DFT results

formula & space group & case & theory & remark & electron effective mass [m_e] \\
\hline
trigonal SrAg$_2$Te$_2$ & #164 & - & PBEsol+SOC & - & 0.08 \\
InAl5P4As2 & P3m1 & - & PBEsol+D3(BJ) & - & 0.33 \\
BeLi2SiTe4 & I-4 & - & TASK & - & 0.69 \\
rhombohedral SrCdAsI & #166 & - & r2SCAN+D3(BJ) & - & 0.16 \\
tetragonal SrAg$_2$S$_2$ & #141 & - & WC & - & 0.32 \\
cubic Cs$_3$NaTe & #221 & - & mBJ & - & 0.35 \\
tetragonal Ga$_2$BP$_3$ & #119 & on the lattice of Al2BP3 & AM05 & - & 0.34 \\
monoclinic Sc$_2$InGa$_2$N$_5$ & #12 & - & HISS & - & 0.55 \\
orthorhombic CaGaAlSe$_4$ & #63 & - & LDA & - & 0.44 \\
tetragonal PbSi$_7$C$_8$ & #115 & - & TASK & - & 0.31 \\
orthorhombic Al$_3$NP$_2$ & #44 & - & PBEsol & doubtful: the gap is so narrow that the bands may be inverted & 0.34 \\
tetragonal AgBGeO$_4$ & #82 & - & r2SCAN & - & 0.41 \\
rhombohedral TiSiC$_2$ & #160 & - & SOGGA & doubtful & 0.77 \\
tetragonal SbAsO$_4$ & #88 & - & r2SCAN+rVV10 & - & 0.57 \\
monoclinic Rb$_2$KTlCl$_4$ & #10 & - & LDA & - & 0.59 \\
HfRuTe & F-43m & - & LDA & doubtful: the gap is so narrow that the bands may be inverted & 0.16 \\